Simulation summary

HSE06 hybrid DFT predicts that MnIr₃ in P2/m has a calculated band gap of 0.00 eV.
HSE06 hybrid DFT predicts that BaPdCuAl in R3m has a calculated band gap of 0.00 eV.
HSE06 hybrid DFT predicts that ordered In₀.₂₅Ga₀.₅Al₀.₂₅Sb in Amm2 ((100) biaxial strain, ε = -2%) has a calculated band gap of 0.79 eV.
HISS gives SbSO in I4/mmm (-1% [110] uniaxial strain) (remark: doubtful) a calculated band gap of 0.67 eV.
N12-SX gives barium zincate in Cmcm ((010) biaxial strain, ε = +2%) a calculated band gap of 3.84 eV.
HSE06 hybrid DFT predicts that Nb₄Rh₄Ga₂BiSb in I4̄ (at the lattice parameters of Nb₄Co₄Ga₂BiSb) has a calculated band gap of 0.95 eV.
DD-r2SCANH predicts that Zn₃BiI₃ in Pm has a calculated band gap of 1.52 eV.
DFT-LDA predicts that Lu₂PdAg in P4/mmm (+0.5% [110] uniaxial strain) has a calculated band gap of 0.00 eV.
HISS predicts that Ga₂AlAsBi₂ in P3m1 (at the lattice parameters of Ga₂AlAsSb₂) has a calculated band gap of 0.00 eV.
HSE06 hybrid DFT gives Ca4SiGe in R-3m a calculated band gap of 1.01 eV.
HISS predicts that MgSnSSe in C2/m has a calculated band gap of 1.83 eV.
DFT (PBEsol) predicts that Sn₃SeTe₂ in C2/c has a calculated band gap of 0.00 eV.